Calculated properties

1. tetragonal Mg2SnSiN4 (I-4), (100) face, 9.5 Å thick film: DFT-PBE mean nearest-neighbour distance 1.873 angstrom, film thickness (nucleus to nucleus) 8.739 angstrom, shortest interatomic contact 1.722 angstrom
2. orthorhombic Sc2InN3 (Immm), (001) face, 4.8 Å thick film: DFT-PBE mean nearest-neighbour distance 2.250 angstrom, film thickness (nucleus to nucleus) 3.282 angstrom, shortest interatomic contact 2.204 angstrom